clean Mo(110), reaction MoOF4 → MoOF3* + F* at a full inhibitor layer of aniline (bound by aniline → C6H6N* + ½ H2; 2.6 per nm²), 1.54 nm² supercell, gas pressure 10 Pa by transition-state theory on optB88-vdW//r2SCAN+rVV10 (remark: not checked against measurements; each molecule is taken to wait as the bound ion; its electronic state is in doubt; the adsorbed precursor is ionized, so this holds only at about one per cell; the inhibitors move aside, over an unknown barrier; the top may be a constrained point on the way into the layer; with estimated vibrations) → Arrhenius activation energy of the reaction from the adsorbed state (400 °C) 1.23 eV, log10 of the rate constant of the reaction from the adsorbed state in s⁻¹ (400 °C) 2.8, log10 of the forward rate per site in s⁻¹, ignoring the reverse reaction (400 °C) 2.3
amorphous oxide with a metal composition of In:Ga:Zn = 4:1:1, O atom (of those within 4 Å) whose 1s level changes most at an O vacancy (charge +2) by HSE06 ΔSCF on r2SCAN geometries (remark: not checked against measurements; a learned potential made the glass; without the cell's charged background, about 0.2 eV higher per unit of positive charge; some sites include a lasting rearrangement of the glass) → core-level O 1s binding-energy shift (relative to its element's mean in the defect-free film, mean over 16 sites) 0.43 eV, core-level O 1s binding-energy shift (relative to its element's mean in the defect-free film, lowest of 16 sites) -0.29 eV, core-level O 1s binding-energy shift (relative to its element's mean in the defect-free film, highest of 16 sites) 0.86 eV, core-level O 1s binding-energy shift (relative to its element's mean in the defect-free film, mean over the 3 sites where it's bonded to 2 In and 1 Ga) 0.51 eV, core-level O 1s binding-energy shift (relative to its element's mean in the defect-free film, mean over the 3 sites where it's bonded to 2 In, 1 Ga and 1 Zn) 0.75 eV, core-level O 1s binding-energy shift (relative to its element's mean in the defect-free film, mean over the 3 sites where it's bonded to 3 In) 0.08 eV
SiBr$_{2}$* → SiBr* + Br* on Si-terminated C54-TiSi$_{2}$(111) (17.6 preadsorbed Si/nm²), supercell area of 1.36 nm² by r2SCAN+rVV10//rev-vdW-DF2 (remark: not checked against measurements; the surface itself rearranges; the layer rearranges into a lower form than its reference; the layer has a lower arrangement that the search missed; the search may have missed a lower arrangement of the layer) → reaction energy (each species adsorbed separately) -0.34 eV
gaseous WOI4, N$_{2}$ bath gas at 100 Pa, reactant at 10 Pa by unimolecular rate theory on PBE0-D3(BJ) (remark: the same calculation in ωB97M-V missed its lab check on main-group rates) → log10 of an upper bound on the total one-step unimolecular decomposition rate in s⁻¹ (100 °C) -1.5, log10 of an upper bound on the total one-step unimolecular decomposition rate in s⁻¹ (200 °C) 1.4, log10 of an upper bound on the total one-step unimolecular decomposition rate in s⁻¹ (300 °C) 3.0, log10 of an upper bound on the total one-step unimolecular decomposition rate in s⁻¹ (400 °C) 4.1, temperature at which an upper bound on the total one-step unimolecular decomposition rate reaches 0.01 s⁻¹ 85 °C
isolated Ir atom on a suspended pristine 1T-PtS$_{2}$ monolayer by RPBE on r2SCAN+rVV10 geometries (remark: not checked against measurements; a trap on the path costs more to leave) → barrier to pass through the sheet from where it lands 2.09 eV
N_O defect in amorphous InGaZnO$_{4}$ with a low mass density of 5.24 g cm⁻³, O site, originally CN = 3 with r(O–Zn) = 1.86, 1.89 Å and r(O–In) = 2.05 Å by HSE06 (relaxed in HSE06) (remark: a learned potential made the glass; not checked against measurements, and a related check on crystals missed; one site in one model) → transition level below conduction band (+1/0) 1.42 eV, transition level below conduction band (0/-1) 0.64 eV, transition level above valence band (+1/-1) 1.62 eV, transition level above valence band (+1/0) 1.22 eV, transition level above valence band (0/-1) 2.01 eV
cyclo[CH2CHCHCHCHCH] adsorbed on Rh(111) precovered with 7.9 CO per nm², supercell area of 1.01 nm² by optB88-vdW//rev-vdW-DF2 (remark: the same calculation in rev-vdW-DF2 missed its lab check on clean surfaces) → formation energy (against CH4(g) and H2(g)) 4.89 eV, change in adsorption energy from the clean surface (positive if weaker) 0.76 eV
additional O atom in a-TaC, lowest-energy site, averaged over cells by DFT (r2SCAN) (remark: a most stable site has a host atom moved to another place, and a lower one may have been missed; a learned potential made the glass) → distance from O to the nearest host atom 2.01 Å, coordination number of O 3.7
bixbyite-type In$_{2}$O$_{3}$(111) with 1.7 HF per nm² adsorbed on the clean surface, removal of one surface atom as H2O(g), 1.78 nm² supercell by HSE06//r2SCAN+rVV10 (remark: not checked against measurements; an upper bound) → removal energy (at the easiest site found, with any ligands taken from the surface) 2.35 eV
ligand redistribution TiCl$_{4}$(g) + Si$_{2}$H$_{6}$(g) → TiHCl$_{3}$(g) + SiH$_{3}$SiH$_{2}$Cl(g) by ωB97M-V//ωB97X-D3(BJ) (remark: not checked against measurements) → activation enthalpy at 298 K (from separated reactants, singlet path) 119.3 kJ/mol
HfO$_{2}$ (polar orthorhombic Pca2₁) doped with Sr on 3.12% of the cation sublattice and charge-balanced by vacancies on 1.56% of O sites, coherently strained (001) film, +2% biaxial, disorder represented by one Hf$_{31}$SrO$_{63}$ quasirandom cell, single ferroelectric domain, 1-axis long, 3-axis parallel to the fluorite-referenced polarization by DFT (LDA) (remark: not checked against measurements) → piezoelectric constant d33,f of a clamped film (along its normal) -5.75 pm/V
fourth transition state in the aqueous cleavage of the Si-N bond of SiF3-N(SiH3)2 (a cluster model of silicon nitride) by HF with acetic acid, 3 further explicit waters, etchant at 1 mol/L, its parts already together, associative path; at this point: H transfer by B3LYP-D4/C-PCM → Si-N distance (bond to the leaving group) 2.003 Å, magnitude of the imaginary frequency 444 cm-1
reaction Ti(C$_{2}$H$_{5}$)Br$_{3}$* + H* → TiBr$_{3}$* + C$_{2}$H$_{6}$* on Al-terminated Al$_{3}$Ti(110) by harmonic transition-state theory on r2SCAN+rVV10//rev-vdW-DF2 (remark: the same calculation in rev-vdW-DF2 missed its lab check on barriers) → log10 of the forward rate constant in s⁻¹ (200 °C, per site at unit coverages) 4.6, log10 of the forward rate constant in s⁻¹ (300 °C, per site at unit coverages) 6.2, log10 of the forward rate constant in s⁻¹ (400 °C, per site at unit coverages) 7.3
antiparallel bilayer of WSi2N4 on MoSi2N4 in AbBcBbA AcCbCcA stacking, site order bottom to top, uppercase = anion, coherently strained layers by HSE06-D3(BJ) on r2SCAN+rVV10 geometries (remark: not checked against measurements; sensitive to the layer spacing, which this method didn't relax) → energy relative to AbBcBbA BaAcAaB stacking 114.90 meV per unit cell
amorphous oxide with a metal composition of In:Ga:Zn = 1:1:4, O atom (neighbours Ga at 1.89 Å (which has 4 O), Zn at 1.91 Å (4 O), In at 2.13 Å (5 O); 2.3 Å from the defect) at an O vacancy (charge +2; the missing O was bonded to 1 In, 1 Ga and 1 Zn; nearest metals In at 2.3 Å, Zn at 2.5 Å, Ga at 2.7 Å, In at 3.4 Å and In at 3.5 Å) by DFT (r2SCAN) (remark: such values missed their lab check; a learned potential made the glass) → quadrupole coupling C_Q of ¹⁷O 5.18 MHz, field-gradient asymmetry η 0.66
aluminum vacancy defect on the (110) surface (Al termination) of C2/m-structured CuAl, lowest-energy termination of the ideal cut, indices refer to the β = 125° cell by PBEsol + transition-state theory with r2SCAN vibrations (remark: the same calculation in r2SCAN missed its lab check on pure metals' adatoms; a lower form of the defect may exist; this ideal face wouldn't be stable in equilibrium; the path runs obliquely to this direction) → log10 of the defect's own diffusion coefficient in cm²/s at 300 °C (along [1-10]) -7.3, log10 of the surface mass-transport diffusivity δD in cm³/s at 100 °C (along [1-10], stoichiometric crystal) -21.5, log10 of the surface mass-transport diffusivity δD in cm³/s at 300 °C (along [1-10], stoichiometric crystal) -17.2, log10 of the surface mass-transport diffusivity δD in cm³/s at 400 °C (along [1-10], stoichiometric crystal) -16.1
clean Ru(0001), H2O adsorbed on a full inhibitor layer of 3-hexyne (bound by hexyne → C6H9* + ½ H2; 3.2 per nm²), surface cell area 1.57 nm² by r2SCAN+rVV10 (remark: this method missed its lab check on layers' densities and losses) → molecular adsorption energy (negative if bound) -0.39 eV
α-cristobalite SiO$_{2}$(101) surface with 4.9 single silanol groups per nm², band of the O-H stretch of hydrogen-bonded OH bonded to Si (the higher in wavenumber of 2 such; one mode per cell) at the reacting site after the step O-SiH3* + H2O → O-SiH2(OH)* + H2 (earlier: SiH3(NiPr2) binds at O-H and loses NiPr2 as HNiPr2), 1.6 nm² surface cell by DFT-PBEsol (remark: not checked against measurements; the product may have lower forms) → infrared intensity (per cell, field normal to the surface) 98 km/mol
diffusion of C along the fcc Ag Σ5 (310)[001] symmetric tilt GB by DFT-PBEsol (remark: the same calculation in r2SCAN missed its lab check) → energy of the substitutional C above the most stable state of C there 0.86 eV, energy of the interstitial C above the most stable state of C there 0.00 eV
amorphous gallium zinc oxide with an atomic Ga:Zn ratio of 1:2, O atom (bonded to 2 Ga and 2 Zn at 1.86 to 2.15 Å), defect-free, melt-quenched sample 2 by r2SCAN with semicore states (remark: such values missed their lab check; a learned potential made the glass) → quadrupole coupling C_Q of ¹⁷O 3.52 MHz
HfO2 (Pca21), B migration by the interstitial mechanism, path: the lowest for long-range travel along one line, charge -1 by DFT (r2SCAN) (remark: a rival form or path lies close; not checked against measurements) → migration barrier at a hydrostatic volume change of -1.5% 1.299 eV, migration barrier at a hydrostatic volume change of +1.5% 1.119 eV, migration barrier at -2% biaxial strain in the (001) plane 1.235 eV, migration barrier at +2% biaxial strain in the (001) plane 1.179 eV, migration barrier at -1% strain under uniaxial stress along [100] 1.224 eV, migration barrier at +1% strain under uniaxial stress along [100] 1.195 eV
bare α-Al2O3(0001), Cl atom (in Cl3Hf; bonded to Hf, and to Al of the surface; Cl-Hf 2.60 Å, Cl-surface Al 2.24 Å) of the adsorbed product of the step HfCl4 → HfCl3* + Cl*, coverage 0.73 per nm² by r2SCAN on r2SCAN+rVV10 geometries (remark: the product may have lower forms) → Bader charge of Cl (ground state) -0.73 e, Bader charge of Cl (with the core hole, counting its charge) 0.03 e, adsorbate's gain of Bader electrons with the core hole (which overstates the charge transfer) 0.21
hydroxylated monoclinic ZrO$_{2}$($\bar{1}$11) surface (4.5 bridging OH/nm²), O atom (bonded to H and C, and to Zr of the surface; donating an H bond to O) of intact adsorbed hexafluoroacetylacetone (enol), adsorbate coverage of 0.75 per nm² by r2SCAN on r2SCAN+rVV10 geometries (remark: at best metastable, as a reacted form is lower; a bond of the surface opens) → Bader charge of O (ground state) -1.25 e, Bader charge of O (with the core hole, counting its charge) -0.76 e, adsorbate's gain of Bader electrons with the core hole (which overstates the charge transfer) 0.17
clean Ir(111), F atom (bonded to Ti; one of 2 alike) of intact adsorbed TiF4, adsorbate coverage of 0.98 per nm² by RPBE ΔSCF on r2SCAN+rVV10 geometries (remark: its lab check passed, but had no case like this) → core-level F 1s binding energy (from the Fermi level, calibrated to one measured line) 683.29 eV
reaction Ni(CH2CHCH2)(Cp)* → Ni(cyclo[CCHCHCHCH])(CH2CHCH2)* + H* on Ni(111) by harmonic transition-state theory on rev-vdW-DF2 (remark: this method missed its lab check on barriers) → log10 of the forward rate constant in s⁻¹ (200 °C) 8.1, log10 of the forward rate constant in s⁻¹ (300 °C) 9.0, log10 of the forward rate constant in s⁻¹ (400 °C) 9.6, log10 of the backward rate constant in s⁻¹ (300 °C, per site at unit coverages) -6.0, log10 of the reaction probability per collision from the gas (300 °C) 0.0
O vacancy with added S near the amorphous HfO$_{2}$/amorphous In$_{2}$O$_{3}$ interface, 0.6 Å from interface 1 on the amorphous In$_{2}$O$_{3}$ side by DFT (r2SCAN) (remark: one site in one model; the glass itself may hold the carrier; includes a wider rearrangement of the stack; the same calculation in HSE06 missed its lab check) → transition level above valence band of amorphous In2O3 (+2/0) 1.04 eV
β-Ga2O3 (C2/m), vacancy of O, on the O site with 3 Ga neighbours at a mean 1.91 Å, net spin 1 μB at charge +1 and 0 μB at charge 0, in a metastable form at charge 0 by DD-r2SCAN (remark: one charge is never the lowest (negative U); such values missed their lab check) → relaxation energy (charge +1, from the geometry of charge 0) 1.45 eV, Huang Rhys factor (charge +1, from the geometry of charge 0) 51, effective phonon energy (charge +1, along the +1/0 configuration coordinate) 25 meV, relaxation energy (charge 0, from the geometry of charge +1) 1.29 eV, Huang Rhys factor (charge 0, from the geometry of charge +1) 43, effective phonon energy (charge 0, along the +1/0 configuration coordinate) 25 meV
initial complex of MoI$_{4}$ with Al(CH$_{3}$)$_{3}$ on the gas-phase ligand-exchange pathway to Mo(CH$_{3}$)I$_{3}$ + Al(CH$_{3}$)$_{2}$I, triplet state by PW6B95-D3(BJ)//ωB97X-D3(BJ) (remark: not checked against measurements) → enthalpy at 298 K relative to the separated reactants -28.8 kJ/mol
inward transport of atomic nitrogen at the Al$_{3}$Ta (110) facet terminated by aluminum, starting at the energetically preferred surface site and ending at the preferred site in the first 2.15 Å below the surface, 1.4 N atoms/nm² by rev-vdW-DF2 (remark: not checked against measurements; a lower route may have been missed) → overall barrier (without zero-point energy) 1.74 eV, zero-point correction to the barrier -0.02 eV, rate prefactor (300 °C) 7.1e+12 s⁻¹
HfO$_{2}$ in the monoclinic P21/c phase, Nb substituting on 3.12% of cation sites and N on 1.56% of anion sites, cell and ions relaxed to zero stress, single Hf$_{31}$NbO$_{63}$N SQS cell by DFT (r2SCAN) → mean static permittivity (at fixed strain) 18.2, lowest principal static permittivity (at fixed strain) 14.7, middle principal static permittivity (at fixed strain) 19.1, highest principal static permittivity (at fixed strain) 20.7
amorphous Si3N4 with 4.3 NH2 and 4.3 NH per nm², reaction [C2H3O2]* + Hf(NO3)4 → NO3* + [C2H3O2]Hf(NO3)3 at a full inhibitor layer of acetic acid (bound by AcOH + NH2* → C2H3O2* + NH3; 4.3 per nm²), 1.16 nm² cell by HSE06-D3(BJ)//r2SCAN+rVV10 (remark: not checked against measurements; its edge-sharing tetrahedra may be unusually reactive; one patch of a glass that a learned potential made; the slab has a lower form) → reaction energy (from the separated reactants to the separated products) 1.04 eV
V_Si near the interface of Si$_{0.5}$Ge$_{0.5}$ grown pseudomorphically on Si(001), Si$_{0.5}$Ge$_{0.5}$ side of interface 1, d = 0.7 Å, NN = 2 Ge + 2 Si by DFT (r2SCAN) (remark: one site in one model; the same calculation in HSE06 missed its lab check) → transition level above valence band of Si0.5Ge0.5 (0/-1) 0.06 eV, transition level above valence band of Si0.5Ge0.5 (-1/-2) 0.34 eV